| formula | space group | case | method | remark | result |
|---|---|---|---|---|---|
| As1 P1 | - | nanosheet | HISS | - | E_vac − E_CBM 3.79 eV |
| Cu1 Se3 Sr1 Y1 | P2₁/m, No. 11 | - | DFT (PBEsol) | - | formation energy per atom -1.56 eV per atom |
| As2 Ba1 O8 V1(100) surface | C2/m, No. 12 | 12.3 Å thin film | vdW-DF2 | - | workfunction 6.78 eV |
| La2 Nb1 O8 Ta1 | C2, No. 5 | - | r2SCAN meta-GGA | doubtful | harmonic mean of the directional hole effective masses 1.952 m₀ |
| C15 ZrIr₂ | - | - | DFT-LDA | - | D(E) averaged from about 0.4 eV below to about 0.4 eV above EF 0.984 states/eV per atom |
| Hf1 Mg1 Rh4 Zn2 | P4/mmm, No. 123 | neutral vacancy on the hafnium sublattice (VHf), 32-atom supercell, elemental reference states | r2SCAN meta-GGA | doubtful: it includes the strain energy of another functional's geometry | E_f 5.18 eV |
| Ba1 Cu1 S3 Sc1 | Cmcm, No. 63 | arsenic-on-sulfur substitution (AsS) (6-fold site), site fraction 1/18 | r2SCAN meta-GGA | - | energy of substitution 2.76 eV |
| Ag1 K2 Se4 V1(100) surface | Fddd, No. 70 | 7.3 Å thin film | HISS | - | calculated bandgap 0.65 eV |
| Au6 Ba1 Ca1 Mg4 | I4/mmm, No. 139 | - | HSE06 hybrid DFT | - | D(E) averaged from about 0.4 eV below to about 0.4 eV above EF 0.360 states/eV per atom |
| In4 Ta1 Ti5 | P4/mmm, No. 123 | - | r2SCAN meta-GGA | - | formation energy per atom -0.19 eV per atom |
| Co2 Sc1 Ti1 | P4/mmm, No. 123 | - | r2SCAN meta-GGA | doubtful | a-axis lattice constant 3.050 Å; c-axis length 6.186 Å; calculated density 6.080 g/cm^3; average distance from each atom to its closest neighbor 2.615 Å; separation of the closest pair of atoms 2.575 Å |
| Al4 Mo2 Sc1 | I4/mmm, No. 139 | - | DFT (PBEsol) | without LO-TO splitting | highest optical phonon frequency at Γ 427 cm⁻¹ |
| Ru1 V4 W1(110) surface | P4/mmm, No. 123 | 8.4 Å thin film | r2SCAN+SOC | - | workfunction 4.76 eV |
| Cs1 F5 Pd2 | C2/c, No. 15 | neutral interstitial hydrogen atom (Hᵢ), 32-atom supercell, elemental reference states | PET-MAD-S 1.6 (machine-learned potential) | - | E_f -0.87 eV |
| Ru6ZnSi5 | C2/m | neutral Zn-on-Ru antisite (next to 6 Ru, 6 Si and 2 Zn), 24-atom cell | r2SCAN meta-GGA | - | largest displacement magnitude among host-lattice atoms 0.151 Å |
| F5 K4 Rb1(010) surface | C2/m, No. 12 | 7.6 Å thin film | HISS | - | calculated direct gap Eg,dir 7.228 eV |
| Sc6InN7 | R-3 | neutral Sc vacancy, 28-atom cell | DFT (PBEsol) | doubtful | total spin magnetic moment of the cell 0.147 Bohr magnetons; largest local spin magnetic moment μ_spin 0.020 Bohr magnetons |
| Al1 F6 Mn1 Tl1 | P312, No. 149 | neutral aluminum self-interstitial (Alᵢ), 27-atom supercell, elemental reference states | HSE06 hybrid DFT | - | E_f 2.52 eV |
| Au1 Ni2 Sn4 | R3̄m, No. 166 | zinc-on-gold substitution (ZnAu), site fraction 1/4 | DFT (PBEsol) | - | D(E) averaged from about 0.4 eV below to about 0.4 eV above EF 0.387 states/eV per atom |
| Br5 Cl1 Cs2 Ir1 | I4mm, No. 107 | - | DFT (PBEsol) | - | formation energy per atom -1.17 eV per atom |
| MnGaGe | P4/nmm | Au substituting for Ga, 1 in 8 | DFT (PBEsol) | - | D(E) averaged from about 0.4 eV below to about 0.4 eV above EF 0.538 states/eV per atom; spin polarization near the Fermi level -27.44 %; total spin magnetic moment of the cell 14.79 Bohr magnetons; largest local spin magnetic moment μ_spin 1.963 Bohr magnetons |
| O4 V2 Zn1 | I4₁/amd, No. 141 | nickel-on-vanadium substitution (Ni_V), site fraction 1/8 | r2SCAN meta-GGA | not the ground state | D(E) averaged from about 0.4 eV below to about 0.4 eV above EF 0.294 states/eV per atom; spin polarization near the Fermi level 99.91 %; total spin magnetic moment of the cell 15 Bohr magnetons; largest local spin magnetic moment μ_spin 1.668 Bohr magnetons |
| Al2 As1 P1(100) surface | Pca2₁, No. 29 | 13.6 Å thin film | SCAN | - | E_vac − E_CBM 4.12 eV |
| CuBSSe | I212121 | neutral S-on-B antisite, 32-atom cell, from the pure elements | DFT (PBEsol) | - | E_f 2.97 eV |